DFT results

Compound & Space group & System & Theory & Remark & Magnetic moment per atom [μ_B/atom] \\
\hline
Co$_{2}$RbSe$_{2}$(101) surface & I4/mmm & 11.0 Å slab & DFT-r2SCAN & - & 0.77 \\
CCr$_{2}$O & Cmcm & - & DFT-r2SCAN & doubtful: the cells may be in different spin or electronic states, so their differences needn't come from the stated change & 1.43 \\
AsN$_{2}$U$_{2}$ & P$\bar{3}$m1 & - & OFR2 & - & 0.60 \\
PuIn & P4/mmm & (110) surface, 8.8 Å film & r2SCAN+SOC & doubtful: differences from other cells or methods may come from unequal k-meshes, smearings or other settings & 2.82 \\
MnBiO4 & - & (110) film, about 8 Å thick (on the ordered crystal's own axes), with Se for the outermost O & HSE03 & - & 0.56 \\
CrNi$_{2}$Rh & P4/mmm & - & WC & - & 0.38 \\
β-Cl$_{3}$CrRb(100) surface & - & 18.0 Å slab & AM05 & not the ground state & 0.80 \\
MoTlOI4 & C2 & sheet, 3 layers & DFT (LDA) & not the ground state & 0.12 \\
FePt2 & - & (10-10) film, about 15 Å thick & TM & - & 1.32 \\
CoPt$_{8}$(110) surface & I4/mmm & 17.5 Å slab & DFT-HSE06 & - & 0.55 \\
MnAuZn2 & I-4m2 & (100) surface, 6.0 Å film & HSE12s & - & 1.20 \\
Mn$_{2}$O$_{6}$Ti(10$\bar{1}$0) surface & P$\bar{3}$1m & 16.5 Å slab & r2SCAN+rVV10 & not the ground state & 0.67 \\
Ni2Ge3O8 & C2/m & (100) surface, 4.7 Å film & DFT-r2SCAN & - & 0.31 \\
CrHf$_{2}$N$_{3}$(001) surface & Immm & 9.2 Å slab & DFT-PBEsol & - & 0.48 \\
CoFe$_{2}$Ni$_{3}$(10$\bar{1}$0) surface & P$\bar{3}$m1 & 8.5 Å slab & r2SCAN-L & - & 1.54 \\
Mn$_{5}$Nb$_{4}$Zr(110) surface & P4/mmm & 4.3 Å slab & DFT-PBEsol & - & 0.56 \\